Computed values

With r2SCAN, we obtain for interstitial B at the coincidence interface of Al-terminated θ-CuAl2(001) with Ti(0001) (solute coverage 1 atom per 1.08 nm², 3:15 coincidence cell, 15° rotation, Ti strained 0.1% and -3.6%) (remark: not checked against measurements; an idealized interface, with no sites tried inside the Ti; the partner has distorted; may depend strongly on the coverage; the host has moments that may be an artifact; the interface was relaxed in a higher electronic state; a lower, rearranged form isn't counted; the conductor would break within itself first; the fracture surfaces are metastable) a free-surface segregation energy from an interstitial site in bulk CuAl2 (negative if bound) (solute on the Ti fracture surface) of -2.01 eV.